First-principles data

DFT-PBEsol predicts that BaCaSnSb<sub>2</sub> (space group Cmc2<sub>1</sub>, orthorhombic) (lattice parameters set to BaCaZnSb<sub>2</sub> values) has an electronic density of states near the Fermi level (within about 0.2 eV) of 0.291 states/eV per atom.

hybrid DFT (HSE06) predicts that Ca<sub>3</sub>Zn (space group Pm-3m, cubic) (lattice parameters set to Ca<sub>3</sub>Mg values) (remark: doubtful) has a mean Fermi speed of 4.983 10⁵ m/s.

DFT (LDA) predicts that ordered Zr<sub>0.5</sub>Ti<sub>0.5</sub>TaMo<sub>3</sub> (space group Amm2, orthorhombic) has an electronic density of states near the Fermi level (within about 0.4 eV) of 0.870 states/eV per atom.

PET-MAD-S 1.6 (machine-learned potential) gives TiW<sub>3</sub> (space group P4/mmm, tetragonal) a formation energy of -0.09 eV/atom.

GLLB-SC predicts that kesterite Cu<sub>2</sub>ZnSnS<sub>4</sub> (-3% axial strain in the [001] direction) has a calculated min. direct gap of 1.139 eV.

DFT-PBEsol predicts that RhAg2Zn4 (space group I4/mmm) has a resistivity ρ at 300 K of 17.7 μΩ cm.

DFT (r2SCAN) predicts that YSc<sub>3</sub>C<sub>2</sub>Te<sub>2</sub> (space group P3m1, trigonal) has a basal-plane ρ<sub>e</sub>-ph at 300 K of 44.67 μΩ cm, an electron-phonon coupling constant λ of 0.242 and a conduction-electron mean free path at 300 K of 7.907 nm.

PET-OMAD-S (machine-learned potential) gives CaCuPtSi<sub>2</sub> (space group I-4m2, tetragonal) an average volume per atom of 16.4 Å3/atom.

DFT-PBEsol predicts that KAg<sub>2</sub>BiCl<sub>6</sub> (space group R-3, rhombohedral) (remark: without LO-TO splitting) has a highest-frequency Γ mode without LO–TO splitting of 243 cm^-1.

DFT-PBEsol gives ScCuSnS3 (space group P21/m) a polycrystalline transverse sound velocity of 2.200 km s⁻¹ and a Debye temperature from elastic wave velocities of 275.0 K.

SCAN predicts that ordered YAl<sub>0.5</sub>In<sub>0.5</sub>Cl<sub>4</sub> (space group P-1, triclinic) has a calculated E<sub>g</sub> of 2.60 eV.

DFT (r2SCAN) gives In<sub>4</sub>As<sub>2</sub>NP (space group Cm, monoclinic) (+1% axial strain in the [001] direction) a calculated E<sub>g</sub> of 0.00 eV.

BLYP gives InGaZnO<sub>4</sub> (space group R3m, rhombohedral) an average volume per atom of 12.7 Å3/atom.

DFT-PBEsol predicts that Ag<sub>2</sub>SnSTe<sub>2</sub> (space group P3m1, trigonal) has a calculated E<sub>g</sub> of 0.00 eV.

hybrid DFT (HSE06) predicts that ordered Hf<sub>0.25</sub>Ti<sub>0.75</sub>N (space group Pmmm, orthorhombic) has a calculated E<sub>g</sub> of 0.00 eV.

DFT-PBEsol gives Sc<sub>2</sub>PbTiO<sub>6</sub> (space group R3, rhombohedral) (+3.6% biaxial strain parallel to (0001), zero out-of-plane strain) a frequency of the lowest Γ-point optical mode (negative values denote imaginary frequencies) of 54.30 cm^-1, a relative permittivity ε<sub>r</sub> (electronic contribution, averaged over directions) of 6.137, a directionally averaged long-wavelength refractive index of 2.477 and a birefringence (n<sub>e</sub> − n<sub>o</sub>) of -0.129.

rev-vdW-DF2 gives Sc<sub>2</sub>Ge (space group P4/nmm, tetragonal) an average volume per atom of 20.3 Å3/atom.

DFT (r2SCAN) gives Ti<sub>3</sub>CoRh<sub>2</sub> (space group P4/mmm, tetragonal) (remark: doubtful: the run may have ended in a false, metastable or unconverged electronic or spin state) an a of 2.976 Å, a c-axis lattice parameter of 9.683 Å and an average distance d<sub>avg</sub> from Co to the 8 nearest atoms of 2.588 Å.

HISS predicts that Lu<sub>2</sub>NbBiO<sub>8</sub> (space group C2, monoclinic) has a calculated E<sub>g</sub> of 3.77 eV.

DFT (r2SCAN) gives ordered ZnSiP<sub>1.5</sub>Sb<sub>0.5</sub> (space group C2, monoclinic) (lattice parameters set to Cd<sub>2</sub>Si<sub>2</sub>P<sub>3</sub>Sb values) (remark: without LO-TO splitting) a highest-frequency Γ mode without LO–TO splitting of 414 cm^-1.

rVV10 predicts that Zr<sub>3</sub>STe<sub>5</sub> (space group P3m1, trigonal) has a frequency of the lowest Γ-point optical mode (negative values denote imaginary frequencies) of 20.04 cm^-1.

DFT (LDA) gives Nb<sub>2</sub>Ni (space group I4/mcm, tetragonal) an electronic density of states near the Fermi level (within about 0.2 eV) of 1.210 states/eV per atom.

B1WC predicts that RuAsSe (space group P2<sub>1</sub>/c, monoclinic) has a calculated min. direct gap of 1.772 eV.

DFT (r2SCAN) predicts that In<sub>5</sub>AlP<sub>4</sub>As<sub>2</sub> (space group P3m1, trigonal) has an average volume per atom of 26.0 Å3/atom.